{"formula": "Sc₂CuAs", "sg": "P2₁/m", "xc": "r²SCAN", "ε_1 at 633 nm": 2.6, "optical dielectric constant (imaginary part, 633 nm)": 11}